Computed values

Calculations on polar orthorhombic (Pca21) Hf0.5Zr0.5O2 with Mg on 6.25% of the cation sites and compensating vacancies on 3.12% of the O sites ((001) epitaxial film, biaxial strain of -2%, alloy modelled by one Hf15Zr15Mg2O62 SQS, spatially uniform switching via a tetragonal structure) with r2SCAN (remark: not checked against measurements) yield an energy barrier for polarization reversal of 31.9 meV per formula unit, an energy difference between the reversed and initial states at fixed dopant positions of 10.4 meV per formula unit and a half the switched polarization along c of 48.9 μC cm⁻².

With HSE06 on r2SCAN+rVV10 geometries, we obtain for polar orthorhombic (Pca21) Hf0.5Zr0.5O2 with Lu on 6.25% of the cation sites and compensating vacancies on 1.56% of the O sites (Hf15Zr15Lu2O63 SQS (one configuration), (111) film strained biaxially by +2%, collective polarization reversal, anions crossing the cation planes, Pbcm-mediated) (remark: not checked against measurements) an energy barrier for polarization reversal of 190.3 meV per formula unit.

Calculations on ZrO2 (polar orthorhombic, Pca2_1) co-doped with Y on 3.12% and Gd on 3.12% of cation sites, with charge-compensating vacancies on 1.56% of the O sublattice (0 GPa, one Zr30YGdO63 quasirandom supercell, lowest of the unconstrained ferroelectric switching paths found, 32 formula units) with r2SCAN (remark: not checked against measurements) yield an energy barrier for polarization reversal of 28.5 meV per formula unit.

Calculations on wurtzite AlN co-doped with Mg (8.33% of cation sites) and Ti (8.33% of cation sites) (uniform switching path through layered-hexagonal, (0001) film, ε_biax = +1%, one quasirandom Al40Mg4Ti4N48 cell) with PBEsol (remark: not checked against measurements) yield an energy barrier for polarization reversal of 215.1 meV per formula unit, an energy difference between the reversed and initial states at fixed dopant positions of 5.3 meV per formula unit and a half the switched polarization along c of 122.3 μC cm⁻².

With PBEsol, we obtain for polar orthorhombic (Pca21) Hf0.5Zr0.5O2 with Tm on 12.5% of the cation sites and compensating vacancies on 3.12% of the O sites (σ = 0, Hf14Zr14Tm4O62 SQS (one configuration), homogeneous P reversal through Pbcm, O anions traversing the metal planes) (remark: not checked against measurements) an energy barrier for polarization reversal of 165.4 meV per formula unit, an energy difference between the reversed and initial states at fixed dopant positions of 18.1 meV per formula unit and a half the switched polarization along c of 70.3 μC cm⁻².

Calculations on polar orthorhombic (Pca21) ZrO2 with Se on 1.56% of the anion sites (polar–spacer layer exchange pathway, uniform ferroelectric switching in a Zr32O63Se supercell at zero stress) with r2SCAN+rVV10 (remark: not checked against measurements) yield an energy barrier for polarization reversal of 53.5 meV per formula unit, an energy difference between the reversed and initial states at fixed dopant positions of 25.9 meV per formula unit and a half the switched polarization along c of 51.9 μC cm⁻².

Calculations on polar orthorhombic (Pca21) Hf0.5Zr0.5O2 with Ce on 12.5% of the cation sites ((111) film at -2% biaxial strain, one quasi-random Hf14Zr14Ce4O64 cell, uniform polarization reversal with oxygen crossing the cation planes, through Pbcm) with r2SCAN (remark: not checked against measurements) yield an energy barrier for polarization reversal of 147.1 meV per formula unit, an energy difference between the reversed and initial states at fixed dopant positions of 8.4 meV per formula unit and a half the switched polarization along c of 70.8 μC cm⁻².

Calculations on polar orthorhombic (Pca21) ZrO2 with Be on 3.12% of the cation sites and compensating vacancies on 1.56% of the O sites (Zr31BeO63 SQS (one configuration), (001) film strained biaxially by 0%, collective polarization reversal with role reversal of polar and spacer layers) with HSE06 on r2SCAN+rVV10 geometries (remark: not checked against measurements) yield an energy barrier for polarization reversal of 26.1 meV per formula unit.